Calculated properties

| Crystal | Symmetry | System | Theory | Remark | Result |
|---|---|---|---|---|---|
| Si0.5Ge0.5(100)-(2×1), with one Cl on each dimer atom | - | etch step (*Si)SiCl3 → *SiCl + SiCl2(g) (SiCl2 leaving; once the site has reacted with 2 HCl), 1.22 nm² cell | HSE06-D3(BJ)//r2SCAN+rVV10 | not checked against measurements; includes the strain of a crowded layer; one random arrangement of the alloy | ΔE_rxn (to adsorbed products) 1.12 eV |
| Mo/Si-terminated A15 Mo3Si(100) roughened by a half-monolayer strip of its own atoms between two straight steps | - | steps about 14.7 Å apart, 143 Å² surface cell | r2SCAN + Boltzmann transport | this method missed its lab check on pure metals | drift-momentum loss fraction 1 − p on electron scattering (specular = 0) 0.509; Δρ·d per surface, thick-film limit, averaged over current directions 10.15 μΩ cm nm; (ρ − ρ_bulk)·t per surface of a thick film (current along [010], ∥ steps) 4.03 μΩ cm nm; thick-film resistivity increase times thickness per surface for current along [001], perpendicular to the steps 16.15 μΩ cm nm |
| amorphous GaZnO_x (Ga/Zn = 1/5) | - | Ga atom (bonded to 4 O; 3.97 Å from the defect) at interstitial H (charge +1; as a hydroxyl; nearest metals Zn at 2.4 Å, Zn at 2.5 Å, Zn at 2.5 Å, Zn at 2.6 Å and Zn at 2.6 Å) | r2SCAN | such values missed their lab check; a learned potential made the glass | nuclear quadrupole coupling constant C_Q of ⁷¹Ga -12.1 MHz; electric-field-gradient (EFG) asymmetry η 0.85 |
| reaction Ru(acac)2(CO)2(g) + 25/2 O2(g) → Ru(s) + 12 CO2(g) + 7 H2O(g) | - | acac: acetylacetonate | ωB97M(2) with measured sublimation enthalpies | the same calculation in ωB97M-V missed its lab check | heat of reaction at 298 K (ΔH) -53.78 eV |
| 2H-phase WSe₂ (P63/mmc) with 2% Nb-for-W substitution (dopant concentration 3.2×10²⁰ cm⁻³) | - | bulk layered crystal, periodic array of neutral dopants, at the undoped r2SCAN+rVV10 lattice, no spin-orbit coupling | TASK on r2SCAN+rVV10 geometries | not checked against measurements | hole Fermi energy E_v − E_F of the undoped host at equal hole density in the rigid-band approximation 0.210 eV; rigid-band density of states at the Fermi level of the undoped host at the same hole concentration 2.4e+21 per eV per cm³ |
| [Co(C₃H₄N₂)(H₂O)₅]2+ cation in aqueous media | - | octahedral, quartet, ligand bound by 1 ring N, protonated at ring N; ligand, in any protonation state: pyrazole | ωB97M-V/SMD//B3LYP-D4 with no outer waters | - | Co–N(ring) Wiberg bond index 0.23; smallest Wiberg bond order among the Co–OH2 bonds 0.14; max Wiberg BO for Co–aqua bonds 0.16 |
| B–Cs pair (neutral atoms, isolated) | - | lowest electronic state found, classical scattering by the repulsive part of the potential, by centre-of-mass energy | scalar-relativistic ωB97M-V | not checked against measurements | cross section for momentum transfer at an energy of 100 eV 3.11 Å²; cross section for momentum transfer at an energy of 300 eV 1.65 Å² |
| Zr2NiP2 | P63/mmc | r2SCAN structure | PBEsol + Boltzmann transport with a constant relaxation time | the same calculation in r2SCAN missed its lab check on Hall coefficients for a constant mean free path | initial slope dρ_H/dB of the ordinary Hall resistivity for B ∥ a at 295 K (negative if electron-like) -26.1 ×10⁻¹⁰ m³/C; R_H (ordinary, B → 0, B ∥ c, T = 295 K, negative if electron-like) -23.7 ×10⁻¹⁰ m³/C; low-field ordinary Hall constant at 295 K, averaged over field directions (positive if hole-like) -25.3 ×10⁻¹⁰ m³/C |
| pristine Pt(111) | - | MoO2Cl2 adsorbed on a full inhibitor layer of butanethiol (bound by BuSH → C4H9S* + ½ H2; 5.4 per nm²), 1.67 nm² cell | transition-state theory on r2SCAN+rVV10 | not checked against measurements; with estimated vibrations | Arrhenius E_a for molecular desorption at 400 °C 0.45 eV; log10 of the desorption prefactor of the molecularly adsorbed species in s⁻¹ at 400 °C 16.4; decadic logarithm of the molecular desorption rate constant in s⁻¹ at 250 °C 12.1; decadic logarithm of the molecular desorption rate constant in s⁻¹ at 400 °C 13.1 |
| monoclinic gallium oxide | - | S atom occupying an O lattice site, on the 4i site with 3 Ga neighbours at a mean 1.91 Å | DD-RSH-CAM | an unsure finite-size correction; the host's gap may be too wide | (6+/2+) level relative to the valence band maximum 2.46 eV; (6+/2+) level's depth below the conduction band minimum 3.29 eV |
| the reaction SiF* + H* → HF* + Si* on Si-terminated NiSi2(111) | - | - | optB88-vdW//rev-vdW-DF2 | not checked against measurements | ΔE_rxn (species adsorbed separately) 1.05 eV |
| a-SiO₂ with OH coverage of 4.1 nm⁻² | - | O atom (in C3H9HfNO; bonded to H and Hf) of the adsorbed product of the step (O)2Hf(NEtMe)2* + H2O → (O)2Hf(NEtMe)(OH)* + HNEtMe (earlier: Hf(NEtMe)4 binds at O-H and loses NEtMe as HNEtMe, then the grafted group loses NEtMe as HNEtMe to another O-H), coverage 0.69 per nm² | PBEsol ΔSCF on r2SCAN+rVV10 geometries | its lab check passed, but had no case like this; one small patch, and a learned potential made the glass; the surface is metastable, as it has a lower form; the product may have lower forms | O 1s core ionization energy (relative to the vacuum level of the surface with no adsorbate, calibrated using one experimental peak) 537.38 eV; ΔE_B(O 1s) relative to the substrate line -0.78 eV |